With r2SCAN on HSE06 geometries, we obtain for an In vacancy defect (VIn) in In1 P1 (charge 0, spin 1/2, about Cs symmetry, nucleus: In with 4 P at 2.55 to 2.56 Å, 4.33 Å from the atom with the most spin) (remark: a lower, rearranged state exists; the state is in doubt) a net spin on the atom (in its Voronoi cell) of 0.016 electrons. With DFT (r2SCAN), we obtain for a Zn atom (bonded to 4 O; 2.58 Å from the defect) at interstitial H (charge +1; as a hydroxyl; nearest metals Zn at 2.4 Å, Zn at 2.6 Å, Zn at 2.6 Å, In at 2.7 Å and In at 2.8 Å) in amorphous indium-zinc oxide (1:2 In:Zn) (remark: such values missed their lab check; a learned potential made the glass) a quadrupole coupling C_Q of ⁶⁷Zn of 18.8 MHz and a field-gradient asymmetry η of 0.83. With rev-vdW-DF2//r2SCAN+rVV10, we obtain for the reaction O(g) → O(surface) on initially clean Ru(0001) after adsorption of 7.9 O atoms per nm² (simulation cell with a 0.76 nm² cross-section parallel to the surface) (remark: r2SCAN+rVV10 missed its lab check) a mean reaction energy (from zero up to this coverage) of -5.89 eV. Calculations on the reactant complex of the gas-phase oxidative addition Ru(Me-amd)2(CO) + NH3 → RuH(Me-amd)2(NH2)(CO) (singlet; Me-amd: N,N'-dimethylacetamidinate) with PBE0-D3(BJ)//ωB97X-D3(BJ) (remark: not checked against measurements) yield an enthalpy at 298 K relative to the separated reactants of -97.5 kJ/mol. With harmonic transition-state theory on r2SCAN+rVV10//rev-vdW-DF2, we obtain for BOC(CF₃)(CHC(CF₃)(O))* → hfac* + B* on the Rh(211) surface (hfac: hexafluoroacetylacetonate) (remark: the same calculation in rev-vdW-DF2 missed its lab check on barriers; the barrier may be too low, as DFT didn't follow the whole path; the slab's lower magnetic state isn't used) a log10 of the forward rate constant in s⁻¹ (200 °C) of -2.6, a log10 of the forward rate constant in s⁻¹ (300 °C) of 0.2, a log10 of the forward rate constant in s⁻¹ (400 °C) of 2.2 and a log10 of the backward rate constant in s⁻¹ (300 °C, per site at unit coverages) of 3.9. With DFT-PBEsol, we obtain for an interstitial Fe atom (Feᵢ) in low quartz (SiO₂) (most stable configuration on the diffusion path) (remark: not checked against measurements) a relaxation volume (charge +2, Fermi level at the valence band top) of 2.1 Å³ and a relaxation volume (charge +2, Fermi level at the conduction band bottom) of 27.1 Å³. Calculations on an O atom (neighbours Ga at 1.89 Å (which has 4 O), Zn at 1.96 Å (5 O), In at 2.14 Å (4 O), Zn at 2.16 Å (5 O); 2.71 Å from the defect) at interstitial H (charge -1; as H on metal; nearest metals Zn at 1.8 Å, In at 2.0 Å, Ga at 2.8 Å, Ga at 3.1 Å and In at 3.2 Å) in InGaZnO₄ in the amorphous state with DFT (r2SCAN) (remark: such values missed their lab check; a learned potential made the glass; usually not the lowest form at this charge) yield a quadrupole coupling C_Q of ¹⁷O of -3.84 MHz and a field-gradient asymmetry η of 0.53. Calculations on the reaction Ru(PhEt)(Et-chd) → Ru(PhEt)* + Et-chd* (Ru(PhEt)(Et-chd) = (1-ethyl-1,4-cyclohexadiene)(ethylbenzene)ruthenium) at a full inhibitor layer of butylphosphonic acid (bound by BuPO3H2 → PC4H10O3* + ½ H2; 5.6 per nm²), less one molecule per cell, on bare TiN(100) (1.78 nm² cell, gas at 10 Pa) with transition-state theory on optB88-vdW//r2SCAN+rVV10 (remark: not checked against measurements; a surface atom is drawn up, over an unknown barrier; from a constrained structure, not a true saddle; its electronic state is in doubt; with estimated vibrations) yield a log10 of the rate constant of the reaction from the adsorbed state in s⁻¹ (250 °C) of -67.8. With rev-vdW-DF2, we obtain for the reaction Ta((CH3)3CN)(N(CH3)2)3(g) + 2 SiH4(g) → TaSi2(s) + CH3C(CH2)CH3(g) + 2 CH3NCH2(g) + 2 HCN(g) + 15/2 H2(g) (remark: this method missed its lab check, putting depositions too far uphill) an electronic reaction energy of 6.38 eV, a reaction free energy with each gas at 1 bar (200 °C) of -0.92 eV, a reaction free energy with each gas at 1 bar (300 °C) of -2.19 eV and a reaction free energy with each gas at 1 bar (400 °C) of -3.48 eV. Calculations on an interstitial Re atom (Reᵢ) in Si (charge -1, spin 1, about Td symmetry, nucleus: Si with 4 Si at 2.35 to 2.36 Å, 4.49 Å from the atom with the most spin, mean of 12 alike) with DD-PBE0 on HSE06 geometries (remark: sensitive to the k-mesh; the isotropic part lacks core polarization) yield an isotropic ²⁹Si hyperfine coupling a of -11.4 MHz and an axial ²⁹Si hyperfine coupling b (A∥ = a + 2b) of -0.19 MHz. Calculations on an interstitial Fe atom (Feᵢ) in beta-Ga₂O₃ (space group #12) with hybrid DFT (HSE06) (remark: a lower state may be missing; a charge may not be stable; the carriers may be the host's own; a further charge may be stable; this method missed its lab check) yield a highest stable charge of 4 e. With LC-ωPBE-D3(BJ)/SMD//B3LYP-D4, we obtain for the cleavage of the Ge-O bond in the Ge model cluster GeH(GeH₃)₂-OH by aqueous HCl (1 M pre-complexed etchant, +3 explicit H2O, associative route) (remark: this method missed its lab check; the change with temperature is unreliable) a log10 of the Eyring rate per bond in s⁻¹ (80 °C, 1 mol/L of preassociated etchant) of 8.6. With RPBE on rescaled r2SCAN geometries, we obtain for H migration by the interstitial mechanism in Nb2N (space group P-31m) (remark: not checked against measurements; reaching this path from the most stable site may cost more) a migration barrier for diffusion in three dimensions (without zero-point energy) of 0.93 eV and a migration barrier for diffusion in three dimensions (with zero-point energy from r2SCAN) of 1.01 eV. Calculations on a pair of neutral Nb and Sb atoms in vacuum (ΔE = E_pair − ΣE_atom, lowest electronic state identified) with scalar-relativistic ωB97M-V (remark: not checked against measurements) yield an interaction energy (1.4 Å apart) of 50.08 eV, an interaction energy (1.5 Å apart) of 33.22 eV, an interaction energy (1.6 Å apart) of 21.49 eV, an interaction energy (1.8 Å apart) of 8.162 eV, an interaction energy (2 Å apart) of 1.564 eV and an interaction energy (2.2 Å apart) of -1.204 eV. Calculations on gaseous AlMe(NiPr2)⁻ (singlet, anion of: (diisopropylamido)(methyl)aluminium) with ωB97X-D3(BJ) yield a zero-point energy of 6.252 eV. With rev-vdW-DF2, we obtain for CH₂C(CH₂)NH₂_ad → CH₂C(CH₂)NH_ad + H_ad on δ-Ni₂Si (100) (Ni-terminated, axes b < a < c) (remark: this method missed its lab check) an activation barrier from the adsorbed reactant of 1.32 eV.